Formula	Symmetry	Case	Functional	Result
MnGa4	No. 229	neutral Ga self-interstitial, supercell of 30 atoms, under manganese-rich conditions	SevenNet-0 (machine-learned potential)	formation energy 0.5 eV
IrRuO4	Cmmm	-	SevenNet-l3i5 (machine-learned potential)	volume 11 Å³ per atom